Computed values

Crystal; Symmetry; Case; Method; Result
Ni4Bi3Sb; P-6m2; -1.5% [1-100] uniaxial strain; PBEsol; "lattice parameter a 4.010 Å; lattice parameter c 10.40 Å; ρ 11.16 g cm⁻³; average distance from each atom to its closest neighbor 2.605 Å; shortest Sb–neighbor distance in the first coordination shell 2.623 Å; maximum distance from Sb to its first-shell neighbors 2.639 Å"
Hf2Mo2CN; Cmmm; +1% (010) biaxial strain; PBEsol; "lattice parameter a 7.042 Å; b lattice parameter 7.532 Å; lattice parameter c 3.143 Å; ρ 11.45 g cm⁻³; average distance from each atom to its closest neighbor 2.139 Å; shortest Mo–neighbor distance in the first coordination shell 2.106 Å"
ZrMoGeSi3; Amm2; -; PBEsol; "lattice parameter a 4.646 Å; b lattice parameter 4.692 Å; lattice parameter c 8.294 Å; ρ 6.320 g cm⁻³; average distance from each atom to its closest neighbor 2.692 Å; shortest Mo–neighbor distance in the first coordination shell 2.696 Å"
Sr2CuTl2O6; Cmce; -; PBEsol; "lattice parameter a 5.276 Å; b lattice parameter 22.51 Å; lattice parameter c 5.311 Å; ρ 7.829 g cm⁻³; average distance from each atom to its closest neighbor 2.103 Å; shortest Tl–neighbor distance in the first coordination shell 2.042 Å"
SnHfSi2O8; Imm2; at p = 5 GPa; PBEsol; "lattice parameter a 6.354 Å; b lattice parameter 6.289 Å; lattice parameter c 5.927 Å; ρ 6.750 g cm⁻³; average distance from each atom to its closest neighbor 1.801 Å; mean distance between the hafnium site and the 6 closest atoms 2.030 Å"
Sr2TiRuO6; I4/m; -; PBE; "lattice parameter a 5.569 Å; lattice parameter c 7.889 Å; ρ 5.703 g cm⁻³; average distance from each atom to its closest neighbor 2.114 Å"
VCuO2; P6_3/mmc; at p = 3 GPa; PBE; "lattice parameter a 2.931 Å; lattice parameter c 11.81 Å; ρ 5.540 g cm⁻³; average distance from each atom to its closest neighbor 1.900 Å; mean distance between the vanadium site and the 6 closest atoms 2.012 Å"
RhCo; Pm; -; PBEsol; "lattice parameter a 4.480 Å; b lattice parameter 2.607 Å; lattice parameter c 6.252 Å; ρ 11.04 g cm⁻³; average distance from each atom to its closest neighbor 2.498 Å; conventional-cell β 90.47 °"